DFT results

r2SCAN+rVV10 predicts that enargite-type copper(I) tetrathiophosphate has an electron density-of-states effective mass of 2.02 m_e, an effective electron mass mn* in the direction of lowest mass of 0.44 m_e, an effective electron mass mn* in the direction of largest mass of 4.04 m_e, a vertical energy gap from the conduction band edge to the next band up of 0.14 eV, a hole density-of-states effective mass of 1.39 m_e and a mh* along the lightest direction of 0.74 m_e.